Computed values

tetragonal Au$_{2}$RhY (P4/mmm), neutral rhodium vacancy, cell size N$_{atoms}$ = 32; r2SCAN; average nearest-neighbor outward relaxation at the defect site: 0.013 Å; greatest distance moved by any host atom: 0.080 Å
cubic PtCaP(110) surface (P2$_{1}$3), film thickness 8.7 Å; TASK; D(E) averaged from about 0.2 eV below to about 0.2 eV above E$_{F}$: 0.267 states/eV per atom